Q: What does DFT (r2SCAN) give for an O atom (bonded to 3 Ga at 1.83 to 1.88 Å) in a-GaZnO (Ga:Zn = 5:1) (melt-quench model no. 4, without defects) (remark: such values missed their lab check; a learned potential made the glass)?
A: The NQCC C_Q for ¹⁷O is 5.41 MHz and the EFG asymmetry parameter η is 0.55.

Task: estimate the r2SCAN+rVV10//rev-vdW-DF2 result for Al(CH₃)₃ on Al/Co-terminated CoAl(110) with 6.6 preadsorbed CH₃ per nm² (in-plane cell area 0.91 nm²) (remark: the same calculation in rev-vdW-DF2 missed its lab check on clean surfaces; an adsorbed state may be short-lived; it may split as it lands; the slab's lower magnetic state isn't used; it binds differently on the clean surface).
Answer: adsorption energy difference from the bare surface (positive if weaker) 1.14 eV

Task: estimate the ωB97M(2) with measured sublimation enthalpies result for the reaction Rh(MeCp)(chd)(g) + 33/2 O3(g) → Rh(s) + C6H6(g) + 6 CO2(g) + 33/2 O2(g) + 9/2 H2O(g) (chd: 1,3-cyclohexadiene) (remark: the same calculation in ωB97M-V missed its lab check).
Answer: reaction enthalpy ΔH at T = 298 K -66.63 eV

Task: estimate the PBEsol + harmonic transition-state theory on rescaled r2SCAN geometries and vibrations result for Cl migration by the interstitial mechanism in Ni3Al (Pm-3m) (under 1 bar each of HCl and H2, as if the solution stayed dilute and no compound formed) (remark: not checked against measurements; run without spin, though r2SCAN would give the crystal moments; the small cell strains the interstitial, raising its energy; the small cell strains the saddle, raising its energy).
Answer: log₁₀ of the permeability Φ (atoms m⁻¹ s⁻¹) at 100 °C -61.5, log₁₀ of the permeability Φ (atoms m⁻¹ s⁻¹) at 400 °C -26.3 and log₁₀ of the permeability Φ (atoms m⁻¹ s⁻¹) at 800 °C -9.8

Q: What does DFT (r2SCAN) give for an O atom (bonded to 1 In, 1 Ga and 2 Zn; to 1 Ga and 2 Zn without the defect; 3.62 Å from the defect) at interstitial H (charge -1; as a hydroxyl; nearest metals Zn at 2.5 Å, Zn at 2.6 Å, Ga at 2.7 Å, In at 2.9 Å and Zn at 3.0 Å) in non-crystalline In–Ga–Zn oxide with [In]:[Ga]:[Zn] = 1:1:2 (remark: not checked against measurements; a learned potential made the glass; metals trap two of the electrons, and in HSE06 such forms are almost never as stable as charge +1; includes a lasting rearrangement of the glass; without the cell's charged background, about 0.2 eV higher per unit of positive charge; with the core hole its sign may differ)?
A: The initial-state ΔBE(O 1s) vs. the O mean in the defect-free film is 0.22 eV and the O 1s binding energy shift without final-state effects, relative to the same atom in the absence of the defect is -0.25 eV.

Task: estimate the rev-vdW-DF2 result for solid Mn(C12H28NP2S2)2 (C12H28NP2S2 has SMILES CC(C)P(=S)(N=P([S-])(C(C)C)C(C)C)C(C)C) (molecular crystal, space group P-1, 2 formula units per primitive cell).
Answer: crystal density 1.315 g/cm^3

Q: What does B2GP-PLYP-D3(BJ)//ωB97X-D3(BJ) give for the gas-phase dissociative ionization e⁻ + Sb(NMe2) → Sb + NMe2⁺ (rearranged) + 2 e⁻ (remark: not checked against measurements; a ground state's spin is unsure)?
A: The reaction threshold energy from thermochemistry at 0 K is 7.64 eV.

Q: What does r2SCAN+rVV10 give for a 2-atom Rh cluster on bare RuAl(110) (lowest form found, unreacted with the surface) (remark: this method missed its lab check; the program warned about an electronic state; the slab's magnetism may be an artefact)?
A: The per-atom dissociation energy of the supported cluster into isolated adatoms is 0.09 eV and the energy to remove one atom from the cluster as an isolated adatom is 0.17 eV.